According to r²SCAN, an ordered substitutional alloy with Si occupying 1/8 of the P sites in indium monophosphide in F4̄3m (cell formula In₈P₇Si, SG F4̄3m, charge 0, shear plane (111), shear direction [112̄], other σij = 0) has a distance between the In-P neighbours that the load stretches most (at 17.5% shear strain) of 2.594 Å, a distance between the In-P neighbours that the load stretches most (at 21% shear strain) of 2.602 Å, a distance between the In-P neighbours that the load stretches most (at 24.5% shear strain) of 2.611 Å, a distance between the In-P neighbours that the load stretches most (at 28% shear strain) of 2.621 Å, a distance between the In-P neighbours that the load stretches most (at 31.5% shear strain) of 2.632 Å and a distance between the In-P neighbours that the load stretches most (at 35% shear strain) of 2.644 Å.